Calculations on YCuAuIn (F-43m) with r²SCAN yield a colour CIELAB (L*) of 85, a colour CIELAB (a*) of -1, a colour CIELAB (b*) of 14 and a colour CIELAB (C*) of 14.

Calculations on NpCs<sub>2</sub>O<sub>2</sub>F<sub>4</sub> (C2/m) with r²SCAN+U yield an energy above hull of 0.0 meV/atom and a density of 5.55 g/cm³.

With r²SCAN, we obtain for Al<sub>4</sub>MgS<sub>7</sub> (Pmn2<sub>1</sub>) a volume of 23.8 Å³ per atom.

With r²SCAN+rVV10, we obtain for Al<sub>2</sub>Se<sub>2</sub>S (C2/m) an elastic constant (C44) of 28.0 GPa, an elastic constant (C55) of 5.2 GPa, an elastic constant (C66) of 12.8 GPa, an elastic constant (C15) of -0.8 GPa, an elastic constant (C25) of 0.0 GPa and an elastic constant (C35) of -1.2 GPa.